Crystal; Case; Theory; Remark; net Si atom uptake per ALD cycle at 100 °C [atoms/nm²]
thermal ALD of TiSi2 on Si-terminated C54-TiSi2(111) using a TiI4/SiCl4/H2 pulse sequence; doses: 10 Pa for 2 s then 100 Pa for 10 s then 100 Pa for 10 s, with 5 s purges; a mean-field microkinetic model on optB88-vdW//rev-vdW-DF2 (worse than guessing on published processes); "this model missed its lab check; saturation is unsure, as dense layers rebuild the surface; no growth of TiSi2, with solid TiCl3 favoured; that may be false, as this functional puts deposition too far uphill; not yet steady"; -0.030